Computed values

tantalum(III) nitride (space group P6̄2m), Zr impurity, rich limits from the elemental reference phases or the onset of spontaneous vacancy formation, neglecting secondary compound phases
functional: DFT-r2SCAN
remark: this method missed its lab check; may not be converged with the cell's size; this route is in doubt
equilibrium activation energy of diffusion by Ta vacancies, from its most stable site (Ta-rich): 6.56 eV
equilibrium activation energy of diffusion by Ta vacancies, from its most stable site (N-rich): 3.86 eV